Simulation summary

With PET-OMat-S (machine-learned potential), we obtain for HfTiV$_2$O$_8$ (Cmm2) (+2% biaxial strain in the (010) plane, other dimensions held) an energy relative to the unstrained structure of 14.93 meV atom⁻¹ and an average of the two in-plane principal stresses (tension taken as positive) of 10.38 GPa. Calculations on GaS (R$\bar{3}$m) (-1.2% biaxial strain in the (0001) plane) with r2SCAN+rVV10 yield an energy relative to the unstrained structure of 2.907 meV atom⁻¹ and an average of the two in-plane principal stresses (tension taken as positive) of -1.842 GPa. With Stillinger-Weber (force field), we obtain for Cd$_4$S$_2$SeTe (R3m) (-2% biaxial strain in the (0001) plane) an energy relative to the unstrained structure of 7.745 meV atom⁻¹ and an average of the two in-plane principal stresses (tension taken as positive) of -2.363 GPa. Calculations on TaW$_6$ (C2/m) (-3.6% biaxial strain in the (001) plane) with CHGNet 0.3.0 (machine-learned potential) yield an energy relative to the unstrained structure of 28.16 meV atom⁻¹ and an average of the two in-plane principal stresses (tension taken as positive) of -8.225 GPa. With PET-MAD-S 1.6 (machine-learned potential), we obtain for rhombohedral KNbO$_3$ (-2% uniaxial strain along [0001]) an energy relative to the unstrained structure of 3.039 meV atom⁻¹ and a uniaxial stress (tension positive) of -3.797 GPa. Calculations on 10H-SiC (P3m1) (+1% uniaxial strain along [1-100]) with Tersoff (force field) yield an energy relative to the unstrained structure of 1.413 meV atom⁻¹ and a uniaxial stress (tension positive) of 4.611 GPa. With PBE, we obtain for zinc-blende BP (F-43m) (-2% uniaxial strain along [110]) an energy relative to the unstrained structure of 5.767 meV atom⁻¹ and a uniaxial stress (tension positive) of -7.934 GPa. Calculations on ScGaO$_3$ (Cm) (-1.6% biaxial strain in the (010) plane) with CHGNet 0.3.0 (machine-learned potential) yield an energy relative to the unstrained structure of 4.314 meV atom⁻¹ and an average of the two in-plane principal stresses (tension taken as positive) of -3.877 GPa. Calculations on Na6ZnSn2 (C2/m) (-2.4% biaxial strain in the (010) plane) with r2SCAN yield an energy relative to the unstrained structure of 4.798 meV atom⁻¹ and an average of the two in-plane principal stresses (tension taken as positive) of -1.115 GPa. With Tersoff (force field), we obtain for Ge3Si (P-4m2) (+1.5% shear strain between [100] and [001]) an energy relative to the unstrained structure of 1.048 meV atom⁻¹ and a shear stress τ of 1.022 GPa. With PBE, we obtain for CdHgSeTe (P3m1) (-3% biaxial strain in the (0001) plane) an energy relative to the unstrained structure of 13.63 meV atom⁻¹ and an average of the two in-plane principal stresses (tension taken as positive) of -2.165 GPa. With PET-OMAD-S (machine-learned potential), we obtain for MgNiH2 (P4/mmm) (+3% biaxial strain in the (001) plane) an energy relative to the unstrained structure of 8.550 meV atom⁻¹ and an average of the two in-plane principal stresses (tension taken as positive) of 5.044 GPa. With MACE-MPA-0 (machine-learned potential), we obtain for ScInO$_3$ (R$\bar{3}$) (+1% biaxial strain in the (0001) plane, other dimensions held) an energy relative to the unstrained structure of 2.965 meV atom⁻¹ and an average of the two in-plane principal stresses (tension taken as positive) of 3.443 GPa. With PBEsol, we obtain for Ge$_3$Si$_5$ (Cmm2) (+1.6% uniaxial strain along [010]) an energy relative to the unstrained structure of 2.358 meV atom⁻¹ and a uniaxial stress (tension positive) of 2.237 GPa. Calculations on Al$_2$PAs (R3m) (+2.4% biaxial strain in the (0001) plane) with PET-OMat-S (machine-learned potential) yield an energy relative to the unstrained structure of 12.78 meV atom⁻¹ and an average of the two in-plane principal stresses (tension taken as positive) of 3.721 GPa. With r2SCAN+rVV10, we obtain for Sn3PtSe8 (P-3m1) (+1.6% biaxial strain in the (0001) plane, other dimensions held) an energy relative to the unstrained structure of 6.056 meV atom⁻¹ and an average of the two in-plane principal stresses (tension taken as positive) of 2.394 GPa. With PBEsol, we obtain for GaP (R-3m) (+2% biaxial strain in the (11-20) plane) an energy relative to the unstrained structure of 8.890 meV atom⁻¹ and an average of the two in-plane principal stresses (tension taken as positive) of 3.429 GPa. With LDA, we obtain for ZnSiO$_3$ (R32) (+3.6% uniaxial strain along [0001]) an energy relative to the unstrained structure of 13.77 meV atom⁻¹ and a uniaxial stress (tension positive) of 14.10 GPa. With PET-MAD-S 1.6+D3(BJ) (machine-learned potential), we obtain for InB2AlP4 (Amm2) (+2% uniaxial strain along [001], other dimensions held) an energy relative to the unstrained structure of 4.622 meV atom⁻¹ and a uniaxial stress (tension positive) of 4.413 GPa. Calculations on Ca$_2$SiO$_4$ (P2$_1$/c) (-4.5% uniaxial strain along [100]) with rigid-ion Morse (force field) yield an energy relative to the unstrained structure of 10.04 meV atom⁻¹ and a uniaxial stress (tension positive) of -4.774 GPa. Calculations on MoSTe (R3m) (+2.4% biaxial strain in the (0001) plane) with vdW-DF-cx yield an energy relative to the unstrained structure of 14.55 meV atom⁻¹ and an average of the two in-plane principal stresses (tension taken as positive) of 4.580 GPa. Calculations on Ba$_2$TiSnO$_6$ (P4/mmm) (-0.75% biaxial strain in the (001) plane) with rigid-ion Morse (force field) yield an energy relative to the unstrained structure of 1.252 meV atom⁻¹ and an average of the two in-plane principal stresses (tension taken as positive) of -2.035 GPa. With PBE, we obtain for La$_4$PbSb$_2$ (I$\bar{4}$2d) (+0.8% biaxial strain in the (001) plane) an energy relative to the unstrained structure of 1.367 meV atom⁻¹ and an average of the two in-plane principal stresses (tension taken as positive) of 0.781 GPa. With MACE-MPA-0 (machine-learned potential), we obtain for Si$_5$GeSb$_8$ (Pm) (+3% uniaxial strain along [100]) an energy relative to the unstrained structure of 1.623 meV atom⁻¹ and a uniaxial stress (tension positive) of 0.523 GPa.